Calculated properties

Within HSE06+D3, BaCdSb2 (Imm2) is found to have a ΔH_f of -0.77 eV/atom.
Within r2SCAN+rVV10, ThTe2 (P4/nmm, #129) is found to have a ΔH_f of -1.31 eV/atom.
Within hybrid DFT (HSE06), BaMg2F6 (Fm-3m, #225) is found to have a ΔH_f of -3.78 eV/atom.
Within DFT (r2SCAN), K3VO4 (I-42m) is found to have a ΔH_f of -2.30 eV/atom.
Within DFT (r2SCAN), Tm3ScNi8Sn4 (P-6m2, #187) is found to have a ΔH_f of -0.54 eV/atom.
Within DFT (r2SCAN), ordered Y2Sn0.5Ge1.5O7 (R-3m, #166) is found to have a ΔH_f of -2.85 eV/atom.
Within r2SCAN+rVV10, ThBeC (Cmcm, #63) is found to have a ΔH_f of -0.32 eV/atom.
Cs2AgGaF6 (Fm-3m, #225) was studied in DFT (r2SCAN), where its ΔH_f equals -2.70 eV/atom.
BaPd2Sn2 (P4/nmm, #129) was studied in DFT (PBEsol), where its ΔH_f equals -0.74 eV/atom.
Within DFT (r2SCAN), Zn14I2O21 (P-3) is found to have a ΔH_f of -1.19 eV/atom.
Within DFT (r2SCAN), SrPd2 (P63/mmc, #194) is found to have a ΔH_f of -0.63 eV/atom.
Within DFT (r2SCAN), CsWO3(OH) (P21/c, #14) is found to have a ΔH_f of -2.07 eV/atom.
Within DFT (r2SCAN), Yb4Rh7Ge6 (Im-3m, #229) is found to have a ΔH_f of -0.88 eV/atom.
Cs2PbCl6 (Fm-3m, #225) was studied in r2SCAN+rVV10, where its ΔH_f equals -1.69 eV/atom.
Within DFT (r2SCAN), LiPd2Al (Fm-3m, #225) is found to have a ΔH_f of -0.81 eV/atom.
CaTa2(BO3)4 (P-1, #2) was studied in DFT (r2SCAN), where its ΔH_f equals -2.86 eV/atom.